First-principles data

Compound	Symmetry	Case	Functional	Remark	Result
La2Sn2O7	Fd-3m	Sr substituting for La, 1 in 8	GGA-PBEsol	doubtful: the moment doesn't fit the electron count, so bands are partly filled on this k-mesh	net spin moment of the cell 0.664 μB; largest spin moment on one atom 0.062 μB
Sn6GeSi5	P3m1	neutral tin vacancy defect (site 4 of 6), supercell size: 36 atoms	GGA-PBEsol	doubtful	net spin moment of the cell 0.190 μB; largest spin moment on one atom 0.019 μB
V4CrFe3	P4/mmm	neutral Cr vacancy, 32-atom cell	vdW-DF2	doubtful	net spin moment of the cell 7.692 μB
MgMn2P2O8F2	P-1	Sn substituting for P, 1 in 4	WC	-	net spin moment of the cell 1 μB; largest spin moment on one atom 3.540 μB
hexagonal perovskite Ru2CaBa3O9	-	bismuth-for-ruthenium substitution, 1/4 substitution	r²SCAN+rVV10	not the ground state	net spin moment of the cell 7 μB; largest spin moment on one atom 1.641 μB
TiSc2O5	Cmc2_1	manganese-for-scandium substitution (site 1 of 2), 1/12 substitution	r²SCAN+rVV10	-	net spin moment of the cell 4 μB; largest spin moment on one atom 3.406 μB
GeI2 (germanium diiodide)	R-3m	tellurium-for-iodine substitution (site 2 of 3), 4.17% Te doping	HSE	doubtful	net spin moment of the cell 0.999 μB
S4O15I2	P1	Se substituting for I (site 1 of 2), 25% Se	rVV10	-	net spin moment of the cell 1 μB
Co7Ge2Si2	P-6m2	neutral interstitial germanium, supercell size: 33 atoms	r²SCAN	doubtful	net spin moment of the cell 17.12 μB
CoSc7Br12	R-3	selenium-for-bromine substitution (site 1 of 2), 8.33% Se doping	r²SCAN	-	net spin moment of the cell 1 μB; largest spin moment on one atom 0.269 μB
AgGaO2	Pna21	Zn substituting for Ga, 1 in 8	GGA-PBEsol	-	net spin moment of the cell 0.986 μB; largest spin moment on one atom 0.118 μB
chalcopyrite copper gallium telluride	I-42d	manganese-for-gallium substitution, 1/10 substitution	vdW-DF2	doubtful: the moment doesn't fit the electron count, so bands are partly filled on this k-mesh	net spin moment of the cell 4.166 μB; largest spin moment on one atom 3.909 μB
NbRb2SeCl5	I4mm	molybdenum-for-niobium substitution, 1/4 substitution	mTASK	-	net spin moment of the cell 0.994 μB; largest spin moment on one atom 1.391 μB
InCu2BS4	I-4	antimony-for-sulfur substitution, 1/20 substitution	BEEF-vdW	-	net spin moment of the cell 0.998 μB; largest spin moment on one atom 0.172 μB
GeSe2 (germanium diselenide)	I-42d	scandium-for-germanium substitution, 1/10 substitution	revTPSS	-	net spin moment of the cell 0.909 μB; largest spin moment on one atom 0.058 μB
GaBPAs	R3m	neutral phosphorus vacancy defect, -1.2% biaxial strain in the (0001) plane of the ordered structure, 28-atom supercell	SCAN+rVV10	-	net spin moment of the cell 1 μB; largest spin moment on one atom 0.308 μB